DFT results

SiMe3(NMe2) adsorbed on fluorinated β-Ga2O3(010), with 2.9 terminal F and 8.7 bridging F per nm², associative (non-dissociative) adsorption at 0.73 nm⁻² by RPBE-D3//r²SCAN+rVV10 (remark: not checked against measurements; the surface is metastable, as it has a lower form) → adsorption energy (negative if bound) -1.42 eV
adsorbed SiH3I on Si-terminated NbSi2(10-12) by optB88-vdW//rev-vdW-DF2 (remark: the same calculation in rev-vdW-DF2 missed its lab check; some starts fell apart, so it may be short-lived) → adsorption energy (negative if bound) -0.53 eV, formation energy (against SiH4(g), HI(g) and H2(g)) -1.20 eV
SiMe3Cl adsorbed on fluorinated monoclinic HfO2(-111), with 18.3 F per nm², associative (non-dissociative) adsorption at 0.76 nm⁻² by RPBE-D3//r²SCAN+rVV10 (remark: not checked against measurements; the surface is metastable, as it has a lower form; a bond of the surface opens) → adsorption energy (negative if bound) -0.98 eV
CH4/Rh(211) by r²SCAN+rVV10//rev-vdW-DF2 (remark: the same calculation in rev-vdW-DF2 missed its lab check; the slab's lower magnetic state isn't used) → adsorption energy (negative if bound) -0.36 eV
(2,4-dimethylpentadienyl)(ethylcyclopentadienyl)ruthenium adsorbed on α-cristobalite SiO2(101) with 2.4 OSiMe3 and 2.4 OH per nm², associative (non-dissociative) adsorption at 0.61 nm⁻² by rev-vdW-DF2//r²SCAN+rVV10 (remark: not checked against measurements; distant slab atoms move, so it may depend on the cell's size; one of several forms of this termination) → adsorption energy (negative if bound) -0.51 eV
Si(100)-(2×1) with one H on each dimer atom and adsorbed CO, associative (non-dissociative) adsorption at 0.85 nm⁻² by ωB97M-V//r²SCAN+rVV10 (remark: not checked against measurements; at best metastable, as a reacted form is lower in r2SCAN+rVV10) → adsorption energy (negative if bound) -0.19 eV
CH3F on clean Ge(100)-p(2×2) with buckled dimers, associative (non-dissociative) adsorption at 0.78 nm⁻² by RPBE-D3//r²SCAN+rVV10 (remark: the same calculation in r2SCAN+rVV10 missed its lab check) → adsorption energy (negative if bound) -0.20 eV
adsorbed MoF3 on Si-terminated Mo3Si(110) by rev-vdW-DF2 (remark: this method missed its lab check) → adsorption energy (negative if bound) -3.80 eV, formation energy (against Mo(s), HF(g) and H2(g)) -2.29 eV
NCCHO/Cu(111) by RPBE//rev-vdW-DF2 (remark: the same calculation in rev-vdW-DF2 missed its lab check) → adsorption energy (negative if bound) 0.27 eV, formation energy (against NH3(g), CH4(g), H2O(g) and H2(g)) 6.20 eV
AlMe2Cl adsorbed on bare monoclinic ZrO2(001), associative (non-dissociative) adsorption at 0.93 nm⁻² by RPBE-D3//r²SCAN+rVV10 (remark: not checked against measurements; counts from the monomer, though the vapour can be largely dimers; the surface is metastable, as it has a lower form; at best metastable, as a reacted form is lower in r2SCAN+rVV10; a bond of the surface opens) → adsorption energy (negative if bound) -2.51 eV
surface species AlH2(Me-amd) on aluminum/cobalt-terminated CoAl(110), Me-amd: N,N'-dimethylacetamidinate by rev-vdW-DF2 (remark: this method missed its lab check) → adsorption energy (negative if bound) -3.72 eV, formation energy (against Al(s), CH4(g), NH3(g) and H2(g)) 0.39 eV
O3 on amorphous Si2N2O with 1.7 NH2/nm², 3.4 OH/nm² and 3.4 NH/nm², associative (non-dissociative) adsorption at 0.85 nm⁻² by rev-vdW-DF2//r²SCAN+rVV10 (remark: not checked against measurements; the gap nearly closes, so it's sensitive to the cell and method; one small patch, and a learned potential made the glass; the surface is metastable, as it has a lower form; at best metastable, as a reacted form is lower in r2SCAN+rVV10) → adsorption energy (negative if bound) -0.49 eV
SiHBr3 adsorbed on the Si-terminated TiSi(210) surface (b < c < a) by RPBE//rev-vdW-DF2 (remark: the same calculation in rev-vdW-DF2 missed its lab check; some starts fell apart, so it may be short-lived) → adsorption energy (negative if bound) -0.46 eV, formation energy (against HBr(g), SiH4(g) and H2(g)) -2.52 eV
Ni(CO)4 on the Al/Ni-terminated (110) surface of NiAl at an initial C2H5 coverage of 2.1 nm⁻², 0.94 nm² surface supercell by r²SCAN+rVV10//rev-vdW-DF2 (remark: the same calculation in rev-vdW-DF2 missed its lab check on clean surfaces; an adsorbed state may be short-lived) → adsorption energy (negative if bound) -2.23 eV
BMe3 adsorbed on bare NiSi(010), in the setting Pnma, whose b is the shortest axis, coverage 0.89 per nm², intact by r²SCAN+rVV10 (remark: not checked against measurements; the thin slab distorts; the surface is metastable, as it has a lower form) → adsorption energy (negative if bound) -0.66 eV
AlCl3 adsorbed on Al-terminated θ-CuAl2(001) precovered with 15.7 Al per nm², 1.46 nm² surface supercell by rev-vdW-DF2 (remark: this method missed its lab check on clean surfaces) → adsorption energy (negative if bound) -1.65 eV, change in adsorption energy from the clean surface (positive if weaker) 0.18 eV
CH3I adsorbed on Si-terminated C54-TiSi2(111) by r²SCAN+rVV10//rev-vdW-DF2 (remark: the same calculation in rev-vdW-DF2 missed its lab check) → adsorption energy (negative if bound) -0.59 eV, formation energy (against CH4(g), HI(g) and H2(g)) 0.14 eV
tBuNH2 adsorbed on hydroxylated anatase TiO2(001), with 4.7 terminal OH per nm², associative (non-dissociative) adsorption at 0.78 nm⁻² by ωB97M-V//r²SCAN+rVV10 (remark: not checked against measurements; the real surface's reconstruction is left out; at best metastable, as a reacted form is lower in r2SCAN+rVV10) → adsorption energy (negative if bound) -1.21 eV
CO on the bare iridium (111) surface, associative (non-dissociative) adsorption at 0.98 nm⁻² by vdW-DF2 (remark: the same calculation in r2SCAN+rVV10 missed its lab check) → adsorption energy (negative if bound) -1.65 eV
AlMe2(OiPr) adsorbed on bare bixbyite Y2O3(111), associative (non-dissociative) adsorption at 0.52 nm⁻² by HSE06-D3//r²SCAN+rVV10 (remark: not checked against measurements; counts from the monomer, though the vapour can be largely dimers) → adsorption energy (negative if bound) -4.00 eV
ZrCp(NMe2)3 adsorbed on a free monolayer of MoS2, associative (non-dissociative) adsorption at 0.72 nm⁻² by r²SCAN+rVV10 (remark: not checked against measurements) → adsorption energy (negative if bound) -0.76 eV
AlMe2Cl adsorbed on a free monolayer of h-BN, associative (non-dissociative) adsorption at 0.74 nm⁻² by RPA@PBEsol//r²SCAN+rVV10 (remark: not checked against measurements; counts from the monomer, though the vapour can be largely dimers) → adsorption energy (negative if bound) -0.43 eV
trimethylsilyldimethylamine adsorbed on unpassivated palladium (111), associative (non-dissociative) adsorption at 0.95 nm⁻² by rev-vdW-DF2 (remark: the same calculation in r2SCAN+rVV10 missed its lab check) → adsorption energy (negative if bound) -1.21 eV
Ru(EtCp)2 adsorbed on bare Si0.5Ge0.5(100), with buckled dimers (p(2×2)), associative (non-dissociative) adsorption at 0.82 nm⁻² by RPBE-D3//r²SCAN+rVV10 (remark: the same calculation in r2SCAN+rVV10 missed its lab check; partly dissociated, with a bond stretched by over 18%; one random arrangement of the alloy) → adsorption energy (negative if bound) -0.92 eV
HfCp2Me2 adsorbed on bare β-Mo2N(001), associative (non-dissociative) adsorption at 0.69 nm⁻² by rev-vdW-DF2 (remark: the same calculation in r2SCAN+rVV10 missed its lab check; partly dissociated, with a bond stretched by over 18%; the surface is metastable, as it has a lower form) → adsorption energy (negative if bound) -2.24 eV
Ru(acac)3 adsorbed on Mo(110), with half a layer of O in threefold hollows (2×1), coverage 0.55 per nm², intact by r²SCAN+rVV10 (remark: not checked against measurements; partly dissociated, with a bond stretched by over 18%) → adsorption energy (negative if bound) -2.03 eV
O-precovered Ru(0001) (11.8 O per nm²) with adsorbed N2H4, 1.02 nm² surface supercell by r²SCAN+rVV10//rev-vdW-DF2 (remark: the same calculation in rev-vdW-DF2 missed its lab check on clean surfaces) → adsorption energy (negative if bound) -1.66 eV, change in adsorption energy from the clean surface (positive if weaker) 0.26 eV
MeNCH2 adsorbed on hydroxylated α-Al2O3(0001), with 15.3 bridging OH per nm², coverage 0.73 per nm², intact by HSE06-D3//r²SCAN+rVV10 (remark: not checked against measurements) → adsorption energy (negative if bound) -0.55 eV
adsorbed CH3CCH on Al-terminated RuAl(100) by r²SCAN+rVV10//rev-vdW-DF2 (remark: the same calculation in rev-vdW-DF2 missed its lab check; the program warned about an electronic state) → adsorption energy (negative if bound) -1.53 eV, formation energy (against CH4(g) and H2(g)) 3.78 eV
SiF4 adsorbed on Si-terminated tetragonal MoSi2(112) precovered with 14.5 F per nm², 1.24 nm² cell by optB88-vdW//rev-vdW-DF2 (remark: the same calculation in rev-vdW-DF2 missed its lab check on clean surfaces; the surface itself rearranges; the layer rearranges into a lower form than its reference; the layer has a lower arrangement that the search missed; may include a further rebuilding of the surface) → adsorption energy (negative if bound) -0.46 eV, change in adsorption energy from the clean surface (positive if weaker) -0.17 eV
EtOH adsorbed on bare wurtzite ZnO(10-10), associative (non-dissociative) adsorption at 0.75 nm⁻² by ωB97M-V//r²SCAN+rVV10 → adsorption energy (negative if bound) -1.53 eV
HF on GaN(10-10) with full OH coverage of the top Ga atoms and full H coverage of the top N atoms (one per atom), associative (non-dissociative) adsorption at 1.01 nm⁻² by RPBE-D3//r²SCAN+rVV10 (remark: not checked against measurements) → adsorption energy (negative if bound) -0.64 eV